DFT results

Calculations on Mo$_3$Si in No. 223 (Cr$_3$Si-type crystal, [111] tensile test, cell otherwise free to relax) with r2SCAN meta-GGA (remark: this method missed its lab check) yield an ideal strength in tension (first peak of the true stress vs. strain curve) of 32.8 GPa and a normalised ideal strength σ$_{id}$/E of 0.105.